{"formula": "TiSn4S9Se", "sg": "P1", "case": "V(S)^0 (site 5 of 9), 30-atom supercell, referenced to the pure elements", "xc": "HSE06+D3(BJ)", "remark": "doubtful: it includes the strain energy of another functional's geometry", "defect formation energy [eV]": 2.3}
{"formula": "Co3Cu3Al8", "sg": "P-1", "case": "V(Co)^0 (13-fold site), 28-atom supercell, referenced to the pure elements", "xc": "PBEsol", "remark": "doubtful: it relaxed to a cell whose proportions differ from the given one's by over 8%", "defect formation energy [eV]": 1.3}
{"formula": "CsAg3Br6", "sg": "P1", "case": "Ag(i)^0, 30-atom supercell, referenced to the pure elements", "xc": "PBEsol", "defect formation energy [eV]": -0.4}
{"formula": "Ba3In2O5Se", "sg": "P4/mmm", "case": "Ba(i)^0, 33-atom supercell, referenced to the pure elements", "xc": "PET-OMAD-S+D3(BJ) (machine-learned potential)", "defect formation energy [eV]": 3.5}
{"formula": "Pb4GeTe5", "sg": "C2/m", "case": "V(Te)^0 (site 2 of 3), 30-atom supercell, referenced to the pure elements", "xc": "HSE06", "remark": "doubtful: it includes the strain energy of another functional's geometry", "defect formation energy [eV]": 2.2}
{"formula": "ordered In0.125Ga0.625Al0.25P", "sg": "Pm", "case": "In(Ga)^0 (site 4 of 5), 32-atom supercell, referenced to the pure elements", "xc": "optB88-vdW", "remark": "doubtful: it includes the strain energy of another functional's geometry", "defect formation energy [eV]": 0.8}
{"formula": "WSSe", "sg": "Pmma", "case": "V(Se)^0, 24-atom supercell, referenced to the pure elements", "xc": "rVV10", "defect formation energy [eV]": 2.8}
{"formula": "ordered BeCl1.5I0.5", "sg": "Cm", "case": "I(Cl)^0 (site 2 of 3), 36-atom supercell, referenced to the pure elements", "xc": "rVV10", "defect formation energy [eV]": 1.2}
{"formula": "ordered In0.875Ga0.125P0.125As0.875", "sg": "P1", "case": "V(In)^0 (site 3 of 7), 32-atom supercell, referenced to the pure elements", "xc": "MS-PBEl", "remark": "doubtful: it includes the strain energy of another functional's geometry", "defect formation energy [eV]": 3.1}
{"formula": "Hf2N", "sg": "Pnnm", "case": "neutral H interstitial, 24-atom cell, N-rich", "xc": "r2SCAN+SOC", "remark": "doubtful: it includes the strain energy of another functional's geometry", "defect formation energy [eV]": -0.5}
{"formula": "TaNbAgS4", "case": "V(Nb)^0 in a sheet, 28-atom supercell, referenced to the pure elements", "xc": "r2SCAN+SOC", "defect formation energy [eV]": 4.9}
{"formula": "Pd3Cu3Sn2", "sg": "Pmm2", "case": "Pd(Cu)^0 (site 1 of 2), 32-atom supercell, referenced to the pure elements", "xc": "r2SCAN", "defect formation energy [eV]": -0.7}